We ran HSE06 on NaCl·H2O (Pmma) and found that its theoretical band gap is 6.57 eV.

When the (0 0 1) face of Ti₂CuCd (P4mm) is calculated with RPBE, the adsorption energy of H by RPBE is -0.22 eV, the adsorption energy of CH3 by RPBE is 1.03 eV and the adsorption energy of H less that of CH3 by RPBE is -1.25 eV.

We ran r2SCAN on AlOF (P2₁/c) and found that its magnetic moment is 0.00 μB/atom.

We ran PBE on the (10-13) face of BaAuGe (P6₃/mmc) and found that its surface energy is 0.61 J/m2.

We ran r2SCAN+rVV10 on ThPSe (P4/nmm) and found that its bulk modulus is 98 GPa.

We ran r2SCAN on the neutral O vacancy in HgMoO₄ (C2/c) and found that its change of the net moment by a vacancy is 0.00 μB.

When H2N–Si(NH)–CH2–Si–F dimers at +0.5% strain is calculated with VASP (PBE, initial state), the Si 2p shift of the left atom is 0.09 eV and the Si 2p shift of the right atom is 0.81 eV.

When ZnNiSb₂F₁₆ (P-1) is calculated with r2SCAN+rVV10, the magnetic moment is 0.00 μB/atom.

We ran r2SCAN+rVV10 on the (1 1 0) face of sulvanite-type Cu₃TaTe₄ and found that its ionisation energy by the slab's functional is 4.60 eV and its electron affinity by the slab's functional is 3.33 eV.

We ran r2SCAN+rVV10 on LiScBi (P4/nmm) and found that its formation energy is -0.55 eV/atom.

When mixed F/H-terminated (111) diamond (F:H = 2:1) is calculated with our DFT code (LDA), the grafting energy is 0.627 eV per site, the ionisation potential is 6.73 eV and the electron affinity is 2.60 eV.

We ran HSE06 on cristobalite-type BAsO₄ (I-4) and found that its theoretical band gap is 6.83 eV.

We ran r2SCAN on Cs2Zn2O3 (C2/m) and found that its volume is 18.7 Å³/atom.

We ran r2SCAN on Y₅AgSn₂ (Cmcm) and found that its magnetic moment is 0.05 μB/atom.

We ran VASP (PBEsol with hybrid band edges) on CuI, doped with 10^18 cm⁻³ Li, grown at 250 °C with anion share 1 and found that its log10 of the holes per cm³ is 19.19 and its acceptor level is 0.150 eV.

When Pd₉P (Cm) is calculated with r2SCAN, the theoretical band gap is 0.00 eV.

When monoclinic GaAlO₃ (C2/m) is calculated with r2SCAN+rVV10, the hole mass in the heaviest direction is 6.60 mₑ, the holes' distance to the next band at their edge is 0.68 eV, the electrons' least distance to the next band, among the states near their edge is 2.20 eV and the holes' least distance to the next band, among the states near their edge is 0.33 eV.

We ran PBE on the (0001) face of SrAlGe (P-6m2) and found that its surface energy is 0.78 J/m2.

When the (111) silicon face of cubic SiC strained by −0.5% and functionalized with one-third of a monolayer each of hydrogen, iodine and OLi groups is calculated with PBEsol (remark: counted from the hydrogen-terminated face), the added surface stress is -1.20 N/m.

We ran HSE06 with PBEsol spin-orbit shift on WS₂ with Ta impurities at 10^20 cm⁻³, grown at 900 °C under conditions corresponding to 0.8 on a scale from anion-poor (0) to anion-rich (1) and found that its acceptor level is 0.189 eV.

We ran r2SCAN on ScCu₂Al (Fm-3m) and found that its magnetic moment is 0.00 μB/atom.

We ran r2SCAN on Ba₂HIO₆ (Cm) and found that its volume is 14.8 Å³/atom.

We ran r2SCAN+rVV10 on KMgCl₃ (Pnma) and found that its formation energy is -2.27 eV/atom.

We ran r2SCAN on RbAlP2O6Cl2 (P-3m1) and found that its electronic permittivity by r2SCAN is 2.36.